Q: What does WC give for B19 WIr(100) surface (t_film = 6.7 Å)?
A: The DOS near E_F (about ±0.2 eV) is 0.964 states/eV per atom.